(101) face of alpha-cristobalite SiO2 carrying 4.9 hydroxyls per square nanometre as single silanols, F atom (in ClF2; bonded to Cl; F-Cl 1.77 Å) of reacted ClF3 (split into ClF2HO (with OH from the slab, with no bond to the surface) and F (on Si)), areal coverage of 0.61 per square nanometer by PBEsol ΔSCF on r²SCAN+rVV10 geometries (remark: not checked against measurements; other products may be lower) => F 1s chemical shift referenced to gas-phase ClF3, mean of 3 F bonded to Cl -3.31 eV
clean β-Si3N4(10-10) surface, F atom (in F4W; bonded to W; one of 4 alike) of reacted WF6 (split into F4W (on N) and 2 × F (on Si)), areal coverage of 0.76 per square nanometer by r²SCAN ΔSCF on r²SCAN+rVV10 geometries (remark: not checked against measurements; other products may be lower; less sure, as electrons probably drifted into a level that the hole pulls down) => F 1s XPS chemical shift referenced to the F atom bonded to W in the free WF6 molecule -2.73 eV, final-state contribution to the F 1s core-level shift relative to F bonded to W in gas-phase WF6 -1.74 eV
4H-SiC (P63mc), vacancy of Si next to interstitial F, 4H polytype, charge -3, on the Si site with 4 C at 1.88 to 1.89 Å, atom: F with 1 C at 1.42 Å, part of the defect by r²SCAN ΔSCF (remark: such values missed their lab check, which had only other elements) => ΔEB(F 1s) relative to F_C (q = +1) -4.13 eV, initial-state F 1s binding-energy shift with respect to the F_C defect with charge +1 -4.00 eV, core-hole screening contribution to the F 1s binding-energy shift with respect to substitutional F_C with charge +1 -0.13 eV
clean (001) face of HfO2 in the monoclinic phase, F atom (bonded to N; one of 2 alike) of intact adsorbed NF3, areal coverage of 0.95 per square nanometer by HSE06 ΔSCF on r²SCAN+rVV10 geometries (remark: not checked against measurements; the surface is metastable, as it has a lower form; at best metastable, as a reacted form is lower; less sure, as electrons probably drifted into a level that the hole pulls down) => F 1s XPS chemical shift referenced to the F atom bonded to N in the free NF3 molecule -0.11 eV
bare AlN(10-10), F atom (bonded to Al of the surface) of reacted hexafluoroacetylacetone (enol) (split into C5H2F5O2 (on Al and N) and F (on Al)), coverage 1.08 per nm² by PBEsol ΔSCF on r²SCAN+rVV10 geometries (remark: not checked against measurements; other products may be lower) => core-level F 1s binding-energy shift (relative to F bonded to C in gaseous Hhfac, F-C 1.35 Å) -5.60 eV
gaseous tin tetrafluoride (SnF4), F atom (bonded to Sn; one of 4 alike), isolated molecule by all-electron r²SCAN ΔSCF on r²SCAN+rVV10 geometries => F 1s XPS chemical shift referenced to the F atom bonded to H in the free HF molecule -1.39 eV
bare β-Ga2O3(010), F atom (in F4Mo; bonded to Mo, and to Ga of the surface; F-Mo 1.99 Å, F-surface Ga 1.94 Å) of reacted MoF6 (split into F4Mo (on Ga and O) and 2 × F (on Ga)), coverage 0.73 per nm² by HSE06 ΔSCF on r²SCAN+rVV10 geometries (remark: not checked against measurements; the surface is metastable, as it has a lower form; other products may be lower; less sure, as electrons probably drifted into a level that the hole pulls down) => F 1s XPS chemical shift referenced to the F atom bonded to Mo in the free MoF6 molecule -1.42 eV
bare GaN(10-10), F atom (bonded to W; F-W 1.95 Å; one of 2 alike) of intact adsorbed WF6, coverage 1.01 per nm² by r²SCAN ΔSCF on r²SCAN+rVV10 geometries (remark: not checked against measurements; partly dissociated, with a bond stretched by over 18%; less sure, as electrons probably drifted into a level that the hole pulls down) => F 1s XPS chemical shift referenced to the F atom bonded to W in the free WF6 molecule -3.62 eV, final-state contribution to the F 1s core-level shift relative to F bonded to W in gas-phase WF6 -1.76 eV
cubic scandia, (V_O + F_O) complex, charge +1, atom: F with 4 Sc at 2.18 to 2.30 Å and 5 O at 2.69 to 2.75 Å, part of the defect by PBEsol ΔSCF on r²SCAN geometries (remark: such values missed their lab check, which had only other elements) => ΔEB(F 1s) relative to F_O (q = +1) -0.10 eV
1 ML H(fcc)/Ru(0001), F atom (in ClF; bonded to Cl) of reacted ClF3 (split into ClF2 (on Ru) and F (on Ru)), areal coverage of 0.99 per square nanometer by PBEsol ΔSCF on r²SCAN+rVV10 geometries (remark: not checked against measurements; other products may be lower) => ΔEB(F 1s) + Φ(adsorbate-free surface), relative to the average over 3 F bonded to Cl in gaseous ClF3 -4.86 eV
tetragonal SrTiO3 (I4/mcm), F on O's site next to Mg on Ti's site, charge -1, on the O site with 2 Ti at 1.96 Å and 4 Sr at 2.76 Å, atom: F with 1 Mg at 2.00 Å, 1 Ti at 2.12 Å and 4 Sr at 2.60 to 2.95 Å, part of the defect by r²SCAN ΔSCF (remark: such values missed their lab check, which had only other elements) => ΔEB(F 1s) relative to F_O (q = +1) -0.06 eV, initial-state F 1s binding-energy shift with respect to the F_O defect with charge +1 -0.26 eV, core-hole screening contribution to the F 1s binding-energy shift with respect to substitutional F_O with charge +1 0.20 eV
hydroxylated MgO(111) substrate with 13.1 × 10¹⁴ bridging OH groups/cm², F atom (in F5W; bonded to W; accepting 2 H bonds from O; one of 5 alike) of reacted WF6 (split into F5OW (with O from the slab, with no bond to the surface) and F (on Mg)), areal coverage of 1.09 per square nanometer by HSE06 ΔSCF on r²SCAN+rVV10 geometries (remark: not checked against measurements; other products may be lower) => F 1s XPS chemical shift referenced to the F atom bonded to W in the free WF6 molecule -5.58 eV
pristine RuAl(110), F atom (bonded to Al and Ru of the surface; one of 3 alike) of reacted hexafluorobutadiene (split into 3 × F (on Al and Ru) and C4F3 (on Al and Ru)), areal coverage of 1.00 per square nanometer by RPBE ΔSCF on r²SCAN+rVV10 geometries (remark: not checked against measurements; other products may be lower) => ΔEB(F 1s) + Φ(adsorbate-free surface), relative to the average over 6 F bonded to C in gaseous C4F6 -5.49 eV
α-SnO (P4/nmm), F on O's site next to a vacancy of Sn, charge -1, atom: F with 3 Sn at 2.27 to 2.34 Å and 4 O at 2.62 to 2.86 Å, part of the defect by HSE06 ΔSCF on r²SCAN geometries (remark: such values missed their lab check, which had only other elements) => ΔEB(F 1s) relative to F_O (q = +1) -0.80 eV
cubic calcium fluoride, (V_Ca + La_Ca) complex, charge -1, atom: F with 1 La at 2.30 Å and 2 Ca at 2.30 Å, 2.3 Å from the defect by HSE06 ΔSCF on r²SCAN geometries (remark: such values missed their lab check, which had only other elements) => EB(F 1s) − EB(F 1s, perfect crystal) -0.45 eV
bare α-Al2O3(0001), F atom (bonded to Ti) of intact adsorbed TiF4, coverage 0.73 per nm² by PBEsol ΔSCF on r²SCAN+rVV10 geometries (remark: not checked against measurements; partly dissociated, with a bond stretched by over 18%; less sure, as electrons probably drifted into a level that the hole pulls down) => F 1s XPS chemical shift referenced to the F atom bonded to Ti in the free TiF4 molecule -3.29 eV
clean bixbyite In2O3(111) surface, F atom (bonded to In of the surface) of reacted ClF3 (split into ClF2 (on In and O) and F (on In)), areal coverage of 0.56 per square nanometer by HSE06 ΔSCF on r²SCAN+rVV10 geometries (remark: not checked against measurements; other products may be lower) => F 1s chemical shift referenced to gas-phase ClF3, mean of 3 F bonded to Cl -4.29 eV
Si(100)-(2×1):F with F–Si–Si–F dimers, F atom (bonded to Si of the surface; one of 2 alike) of reacted SF6 (split into F4S (with no bond to the surface) and 2 × F (on Si)), areal coverage of 0.85 per square nanometer by PBEsol ΔSCF on r²SCAN+rVV10 geometries (remark: not checked against measurements; other products may be lower) => F 1s XPS chemical shift referenced to the F atom bonded to S in the free SF6 molecule -2.72 eV
(OH + H)/Si0.5Ge0.5(100) (Si–OH and Ge–H on each dimer, alternate sides of the row), F atom (bonded to Si of the surface; one of 2 alike) of reacted F2 (split into 2 × F (on Si)), areal coverage of 0.82 per square nanometer by PBEsol ΔSCF on r²SCAN+rVV10 geometries (remark: not checked against measurements; one random arrangement of the alloy; other products may be lower) => F 1s binding energy shift relative to F bonded to F in gas-phase F2 -6.26 eV
gaseous boron trifluoride (BF3), F atom (bonded to B; one of 3 alike), single molecule in vacuum by all-electron r²SCAN ΔSCF on r²SCAN+rVV10 geometries => F 1s XPS chemical shift referenced to the F atom bonded to H in the free HF molecule 0.48 eV
clean (-111) face of ZrO2 in the monoclinic phase, F atom (bonded to C; F-C 1.31 Å; one of 2 alike) of intact adsorbed hexafluorobutadiene, areal coverage of 0.75 per square nanometer by HSE06 ΔSCF on r²SCAN+rVV10 geometries (remark: not checked against measurements; at best metastable, as a reacted form is lower) => ΔBE F 1s vs. gaseous C4F6 reference (F bonded to C, r(F–C) 1.31 Å) -1.44 eV
fluorinated w-ZnO(10-10), 11.9 F nm⁻², F atom (in F5Mo; bonded to Mo; one of 3 alike) of reacted MoF6 (split into F5MoO (with O from the slab, on Zn) and F (on Zn)), areal coverage of 0.75 per square nanometer by HSE06 ΔSCF on r²SCAN+rVV10 geometries (remark: not checked against measurements; the surface is metastable, as it has a lower form; other products may be lower; less sure, as electrons probably drifted into a level that the hole pulls down) => F 1s XPS chemical shift referenced to the F atom bonded to Mo in the free MoF6 molecule -1.08 eV
germanium-I, (F_i + Sb_Ge) complex, at the measured lattice, charge 0, atom: F with 1 Sb at 2.31 Å and 9 Ge at 2.49 to 2.92 Å, part of the defect by HSE06 ΔSCF on r²SCAN geometries (remark: such values missed their lab check, which had only other elements; one k-point can split like atoms by about 0.3 eV) => F 1s XPS chemical shift vs. interstitial F (q = -1) 0.53 eV
hydroxylated anatase TiO2(001) surface (4.7 terminal OH/nm²), F atom (in F2HOTi; bonded to Ti; accepting an H bond from O; one of 2 alike) of the adsorbed product of the step O-TiF3* + H2O → O-TiF2(OH)* + HF (earlier: TiF4 binds at O-H and loses F as HF), areal coverage of 0.78 per square nanometer by HSE06 ΔSCF on r²SCAN+rVV10 geometries (remark: not checked against measurements; the real surface's full reconstruction is left out; the product may have lower forms) => F 1s XPS chemical shift referenced to the F atom bonded to Ti in the free TiF4 molecule -2.83 eV
bare Ir(111), F atom (bonded to Ta; 4.4 Å above the adsorbate-free surface's top heavy atom) of intact adsorbed TaF5, coverage 0.98 per nm² by PBEsol ΔSCF on r²SCAN+rVV10 geometries (remark: not checked against measurements; a charge-transfer final state, so the main line may lie higher) => ΔEB(F 1s) + Φ(adsorbate-free surface), relative to the average over 5 F bonded to Ta in gaseous TaF5 -3.26 eV
bare, distorted (100) surface of cubic TaN, F atom (bonded to W) of intact adsorbed WF6, areal coverage of 0.65 per square nanometer by r²SCAN ΔSCF on r²SCAN+rVV10 geometries (remark: not checked against measurements; the thin slab distorts; the surface is metastable, as it has a lower form; a lower magnetic state wasn't used; the slab is probably too thin, so it may be 0.4 eV off; a bond of the surface opens) => F 1s binding energy shift relative to F bonded to W in gas-phase WF6 (work function of the adsorbate-free surface added) -6.67 eV, F 1s BE shift, initial-state part (adsorbate-free surface WF added, reference: F bonded to W in gas-phase WF6) -4.40 eV, F 1s BE shift due to final-state effects, referenced to F bound to W in WF6 vapor (WF of the adsorbate-free surface added to the BE) -2.27 eV
W(110), with half a layer of O in threefold hollows (2×1), F atom (bonded to 3 W of the surface) of reacted MoF6 (split into F5Mo (on O and W) and F (on W)), coverage 0.88 per nm² by PBEsol ΔSCF on r²SCAN+rVV10 geometries (remark: not checked against measurements; other products may be lower) => F 1s binding energy shift relative to F bonded to Mo in gas-phase MoF6 (work function of the adsorbate-free surface added) -3.12 eV
uncovered (110) face of molybdenum, F atom (bonded to Si, and to Mo of the surface) of intact adsorbed SiMe3F, areal coverage of 0.89 per square nanometer by RPBE ΔSCF on r²SCAN+rVV10 geometries (remark: not checked against measurements; at best metastable, as a reacted form is lower) => core-level F 1s binding-energy shift (relative to F bonded to Si in gaseous SiMe3F, after adding the adsorbate-free surface's work function) -0.82 eV
bare NiSi(010), in the setting Pnma, whose b is the shortest axis, F atom (in F2S; bonded to S; F-S 1.63 Å) of reacted SF4 (split into F2S (on Ni) and 2 × F (on Si)), coverage 0.89 per nm² by RPBE ΔSCF on r²SCAN+rVV10 geometries (remark: not checked against measurements; the thin slab distorts; the surface is metastable, as it has a lower form; other products may be lower) => ΔEB(F 1s) + Φ(adsorbate-free surface), relative to the average over 4 F bonded to S in gaseous SF4 -4.35 eV